First-principles data

Calculations on an isolated Ru adatom on single-layer MoSe2 with transition-state theory on PBEsol (remark: the same calculation in r2SCAN+rVV10 missed its lab check on barriers; the prefactor is assumed, and may be tenfold off) yield an adatom hop rate per path along the easy diffusion direction at 25 °C of 8.9e-08 s⁻¹, an adatom hop rate per path along the easy diffusion direction at 100 °C of 0.0011 s⁻¹, an adatom hop rate per path along the easy diffusion direction at 250 °C of 53 s⁻¹ and an adatom hop rate per path along the easy diffusion direction at 400 °C of 23000 s⁻¹.
With DD-r²SCAN, we obtain for Fe_{Si} in 4H-silicon carbide (on the hexagonal site of Si, net spin 5 μB at charge -1 and 4 μB at charge -2) (remark: such values missed their lab check) an E_rel (q = -1, from the q = -2 geometry) of 0.27 eV, an electron–phonon coupling strength (Huang–Rhys factor) in charge state -1, from the geometry of charge state -2 of 2.9, a 1D effective phonon energy ħΩ, charge -1, -1/-2 CCD of 83 meV, an E_rel (q = -2, from the q = -1 geometry) of 0.26 eV, an electron–phonon coupling strength (Huang–Rhys factor) in charge state -2, from the geometry of charge state -1 of 2.9 and a 1D effective phonon energy ħΩ, charge -2, -1/-2 CCD of 82 meV.